According to r²SCAN on HSE06 geometries, a vanadium-on-Si substitution complexed with an As-on-Si substitution in 4H-SiC (4H polytype, charge +1, spin 1/2, on the hexagonal site of Si and the quasi-cubic site of Si, about Cs symmetry, nucleus: Si with 4 C at 1.87 to 1.89 Å, 3.11 Å from the atom with the most spin, mean of 2 alike) (remark: the isotropic part lacks core polarization) has an isotropic ²⁹Si hyperfine parameter A_iso of -12.4 MHz and a ²⁹Si dipolar hyperfine coupling T (A∥ = a_iso + 2T) of -0.75 MHz.
According to HSE06 hybrid DFT, Cr_{i}-Au_{Si} in Si-I (charge 0, spin 3/2, about C3v symmetry, nucleus: Si with 4 Si at 2.36 Å, 6.07 Å from the atom with the most spin, mean of 6 alike) (remark: may be spin-contaminated; sensitive to the k-mesh; the isotropic part lacks core polarization) has an isotropic ²⁹Si hyperfine parameter A_iso of 6.30 MHz and a ²⁹Si dipolar hyperfine coupling T (A∥ = a_iso + 2T) of 1.05 MHz.
According to PBEsol on HSE06 geometries, Y_{Hf}-Si_{Hf} in hafnon (HfSiO4) (charge 0, spin 1/2, about Cs symmetry, nucleus: Si with 4 O at 1.59 to 1.65 Å, 3.1 Å from the atom with the most spin) (remark: a lower, rearranged state exists; the isotropic part lacks core polarization) has an isotropic ²⁹Si hyperfine parameter A_iso of 6.01 MHz and a ²⁹Si dipolar hyperfine coupling T (A∥ = a_iso + 2T) of -0.14 MHz.
According to HSE06 hybrid DFT, B on Si's site next to interstitial K in alpha-quartz SiO2 in P3221 (charge +1, spin 1/2, about C1 symmetry, nucleus: Si with 4 O at 1.60 to 1.62 Å, 3.78 Å from the atom with the most spin) (remark: the isotropic part lacks core polarization) has an isotropic ²⁹Si hyperfine parameter A_iso of 2.45 MHz and a ²⁹Si dipolar hyperfine coupling T (A∥ = a_iso + 2T) of -0.36 MHz.